HISS predicts that a C–H defect pair (C_O–H_i) in monoclinic HfO2 (P21/c, no. 14) (3-coordinate O site, mean O–Hf bond length 2.08 Å, spin-only moments 0 μB (charge +3) and 1 μB (charge +2), charge +3 in a higher-lying local minimum) (remark: it has rearranged away from the named sites; one charge is never the lowest (negative U); from an extrapolated curve; such values missed their lab check) has a Franck–Condon energy EFC in final charge state +2, from the ground-state geometry of initial charge state +3 of 4.34 eV. DFT-r2SCAN predicts that a vacancy of Si in α-quartz SiO2 (P3221) (net spin 0 μB at charge -2 and 1 μB at charge -3) (remark: a lower electronic state was found; an unsure charge correction; such values missed their lab check) has a Franck–Condon energy EFC in final charge state -2, from the ground-state geometry of initial charge state -3 of 2.19 eV.